Formula; Symmetry; System; Functional; Volume [Å³/atom]
TiZrSi2O8; #119; -; PBE; 10.6
PtSiCSn; #160; at p = 16 GPa; r²SCAN+rVV10; 13.9